Computed values

tetragonal AlScBi2O6 (space group P4/mmm, tetragonal) was studied in MACE-MPA-0 (machine-learned potential), where its wavenumber of the lowest-lying optical phonon at the Brillouin zone centre (negative if imaginary) equals -272.0 cm⁻¹.
trigonal WTaSe3Te (space group P3m1, trigonal) ([1-100] axis strained uniaxially by -1%) was studied in rev-vdW-DF2, where its unit cell dimension a equals 3.404 Å, its cell parameter along the c axis equals 13.31 Å, its crystallographic density Dx equals 9.011 g/cm3, its average nearest-neighbor distance equals 2.602 Å, its smallest first-neighbour distance of selenium equals 2.562 Å and its maximum first-shell bond length around selenium equals 2.581 Å.
SnSi4C5 (space group R3m) was studied in GFN1-xTB (tight binding), where its wavenumber of the lowest-lying optical phonon at the Brillouin zone centre (negative if imaginary) equals 89.29 cm⁻¹.
Within DFT-PBEsol, hexagonal Pd3Mn3AsP2 (space group P-6, hexagonal) is found to have a density of states within about 0.2 eV of the Fermi energy of 0.740 states/eV per atom, a spin polarization around the Fermi energy of -23.57 % and a maximum site-projected spin moment of 3.268 Bohr magnetons.
Within PBE+D3(BJ), WMo2ReS8 (space group P3m1) (+1.2% biaxial strain in the (0001) plane) is found to have a V/N of 17.5 Å³/atom.
SrLaC12 (space group P4/mmm) was studied in rev-vdW-DF2, where its formation energy per atom equals 1.45 eV atom⁻¹.
Within PBE+U, LiMg3Gd4Cd4 (space group Amm2) is found to have a unit cell dimension a of 9.637 Å, a unit cell dimension b of 6.061 Å and a cell parameter along the c axis of 10.27 Å.
Within DFT-PBEsol, Ta2O5 (space group C2/m) (-1.6% uniaxial strain along [010]) is found to have an energy relative to the unstrained structure of 0.724 meV atom⁻¹ and an applied uniaxial stress (σ > 0 for tension) of -1.040 GPa.
Within Stillinger-Weber (force field), rhombohedral ordered Hg0.5Cd0.5S0.5Te0.5 (space group R3m, rhombohedral) ((10-10) in-plane biaxial strain of -1.5%) is found to have an energy relative to the unstrained structure of 3.518 meV atom⁻¹ and an average of the two in-plane principal stresses (tension taken as positive) of -1.321 GPa.
Within vdW-DF2, BaTe3 (space group P-421m) is found to have an elastic constant C33 of 46.27 GPa, an elastic constant C44 of 14.25 GPa, a Voigt-Reuss-Hill Poisson ratio ν_VRH of 0.284, a longitudinal acoustic velocity (polycrystalline average) of 2.908 km/s, a polycrystalline transverse sound velocity of 1.597 km/s and an elastic Debye temperature θD of 154.2 K.
Within DFT (LDA), monoclinic TiZrHfSiO8 (space group P2, monoclinic) ((100) in-plane biaxial strain of +1%) is found to have an energy relative to the unstrained structure of 1.637 meV atom⁻¹ and an average of the two in-plane principal stresses (tension taken as positive) of 2.269 GPa.
A sheet of SnMgO2 was studied in PBE0@PBE, where its valence band maximum below the vacuum level equals 6.03 eV.
trigonal Co2RhRu (space group P3m1, trigonal) was studied in vdW-DF-cx, where its density of states within about 0.2 eV of the Fermi energy equals 1.072 states/eV per atom, its avg. Fermi velocity vF equals 3.620 10⁵ m/s, its spin polarization around the Fermi energy equals -4.75 % and its maximum site-projected spin moment equals 1.586 Bohr magnetons.
tetragonal CaSe2 (space group I4/mmm, tetragonal) was studied in DFT (LDA), where its calculated band-gap energy equals 0.00 eV.
An isolated sheet of GeBi2STe3 (in-plane uniaxial ε = +4.5%, ⊥ shortest lattice translation, other dimensions kept constant) was studied in DFT-HSE06 (remark: doubtful: the k-points may have missed a band edge, or a crossing of bands), where its calculated band-gap energy equals 0.26 eV.
In3GaO6 (space group R3) (-2% biaxial strain in the (0001) plane) was studied in DFT-PBE, where its calculated Eg^dir equals 1.335 eV.
Within PBE+D3(BJ), Se (space group P3121) (+1% biaxial strain in the (0001) plane) is found to have a wavenumber of the lowest-lying optical phonon at the Brillouin zone centre (negative if imaginary) of 122.9 cm⁻¹.
hexagonal ReMoP2Cl2 (space group P-6m2, hexagonal) (at 2 GPa) was studied in DFT (LDA), where its V/N equals 15.6 Å³/atom.
Within DFT-PBEsol, monoclinic GaIn4ScN6 (space group C2/m, monoclinic) ((001) in-plane biaxial strain of -2.4%) is found to have a unit cell dimension a of 16.31 Å, a unit cell dimension b of 3.144 Å, a cell parameter along the c axis of 5.695 Å, a crystallographic density Dx of 7.876 g/cm3, an average nearest-neighbor distance of 2.196 Å and a smallest first-neighbour distance of indium of 2.236 Å.
Within DFT-PBEsol, trigonal GaPdLiH6 (space group P-31c, trigonal) is found to have a V/N of 8.3 Å³/atom.
tetragonal ordered CsSn0.5Ge0.5Cl3 (space group P4/mmm, tetragonal) was studied in PET-MAD-S 1.6 (machine-learned potential), where its VRH shear modulus G equals 12.71 GPa, its E_Hill equals 32.84 GPa, its elastic constant C11 equals 54.14 GPa, its elastic constant C12 equals 12.16 GPa, its elastic constant C13 equals 11.65 GPa and its elastic constant C33 equals 57.76 GPa.
orthorhombic ordered Ba0.5Sr0.5ZrO3 (space group Amm2, orthorhombic) was studied in DFT-PBE (remark: doubtful), where its direction-averaged hole mass mh (harmonic mean) equals 1.301 m₀.
Ta3V8W (space group R3m) was studied in PET-OMat-S (machine-learned potential), where its VRH shear modulus G equals 58.13 GPa, its E_Hill equals 158.9 GPa, its elastic constant C11 equals 274.9 GPa, its elastic constant C12 equals 158.9 GPa, its elastic constant C13 equals 161.8 GPa and its elastic constant C33 equals 276.4 GPa.
BaCa (space group Pm-3m) was studied in SevenNet-0 (machine-learned potential) (remark: without LO-TO splitting), where its highest-frequency Γ mode without LO–TO splitting equals 95 cm⁻¹.